Computed values

Calculations on FeMnSr2O6 (Fm-3m) with r²SCAN+U, harmonic yield a lowest optical phonon at Γ (negative if imaginary) by r2SCAN+U of 95 cm⁻¹, a highest phonon at Γ without the LO shift by r2SCAN+U of 609 cm⁻¹, a lowest phonon among the waves that double the cell (negative if imaginary) by r2SCAN+U of 105 cm⁻¹, a most imaginary phonon (negative, or 0 if there is none) by r2SCAN+U of 0 cm⁻¹, a top of the phonon spectrum by r2SCAN+U of 633 cm⁻¹ and a mean phonon frequency by r2SCAN+U of 288 cm⁻¹.

Calculations on SrCu2GeS4 (I222) with r2SCAN meta-GGA yield a formation energy of -0.89 eV per atom.